Crystal	Space group	Method	Computed Eg [eV]
AgHgIS	P212121	HSE06	2.6
Ag6Au3In2	C2/m	HSE12s	0.0